DFT results

| Compound | Case | Theory | ZPL energy for hole capture by the -2 charge state [eV] | Franck-Condon shift dFC for capture of a hole by a center of charge -2 [eV] | ⟨ħω⟩ (h⁺ capture, initial q = -2) [meV] | Huang–Rhys factor (lower bound) for hole capture in the -2 charge state | Classical barrier ΔEb for non-radiative hole capture in the -2 charge state [eV] | Luminescence band maximum for radiative capture of a hole by the defect with charge -2 [eV] |
|---|---|---|---|---|---|---|---|---|
| 3C-gallium monophosphide | Ni_Ga defect | HSE06 hybrid DFT | 1.72 | 0.16 | 29 | 5.5 | 3.82 | 1.56 |